Simulation summary

crystal, symmetry, functional, V/N [Å3/atom]
Na3LiAu4Br8, R-3m, PBEsol, 31.5
AgSc5Se4S4, "Imm2, #44", r2SCAN, 23.6
Zr3HfPb2Ba2O12, "P-4m2, #115", r2SCAN, 14.6
Ra3BaF8, "Pm-3m, #221", PBEsol, 20.7
In5Zn2Zr4, "P2/m, #10", SOGGA11, 22.0
AlZnCuPd, "F-43m, #216", r2SCAN, 13.4
Co5Cu7, Cmmm, PBEsol, 10.9
V4SiSe8, F-43m, PET-OMat-S (machine-learned potential), 20.1